With r2SCAN meta-GGA, we obtain for LuBiO2 [R-3m] (remark: without LO-TO splitting) a maximum zone-center phonon frequency (no LO-TO splitting) of 565 cm^-1. With r2SCAN meta-GGA, we obtain for Ra2MgMoO6 [Fm-3m] (remark: without LO-TO splitting) a maximum zone-center phonon frequency (no LO-TO splitting) of 745 cm^-1. With r2SCAN meta-GGA, we obtain for Ba4InSbO8 [Cmmm] (remark: without LO-TO splitting) a maximum zone-center phonon frequency (no LO-TO splitting) of 710 cm^-1. With r2SCAN meta-GGA, we obtain for AuSnIrSe3 [Cmcm] (remark: has imaginary modes; without LO-TO splitting) a maximum zone-center phonon frequency (no LO-TO splitting) of 248 cm^-1. With r2SCAN meta-GGA, we obtain for CuNbO3 [Pnma] (remark: has imaginary modes; without LO-TO splitting) a maximum zone-center phonon frequency (no LO-TO splitting) of 800 cm^-1. With r2SCAN+rVV10, we obtain for La3YS6 [R-3] (remark: without LO-TO splitting) a maximum zone-center phonon frequency (no LO-TO splitting) of 330 cm^-1. Calculations on chalcopyrite In0.5Al0.5As [I-42d] with r2SCAN+rVV10 (remark: without LO-TO splitting) yield a maximum zone-center phonon frequency (no LO-TO splitting) of 360 cm^-1. With r2SCAN+U, we obtain for potassium tetrafluoromanganate(III) [P21/c] (remark: without LO-TO splitting) a maximum zone-center phonon frequency (no LO-TO splitting) of 637 cm^-1. With r2SCAN+rVV10, we obtain for Rb4La3YS8 [R-3m] (remark: without LO-TO splitting) a maximum zone-center phonon frequency (no LO-TO splitting) of 264 cm^-1. Calculations on Cu3Fe4V6O24 [P1] with r2SCAN+U (remark: without LO-TO splitting) yield a maximum zone-center phonon frequency (no LO-TO splitting) of 974 cm^-1. Calculations on CaMnMo2O8 [I-4m2] with r2SCAN+U (remark: has imaginary modes; without LO-TO splitting) yield a maximum zone-center phonon frequency (no LO-TO splitting) of 974 cm^-1. Calculations on Mn2IrS4 [P4122] with r2SCAN meta-GGA (remark: without LO-TO splitting) yield a maximum zone-center phonon frequency (no LO-TO splitting) of 390 cm^-1.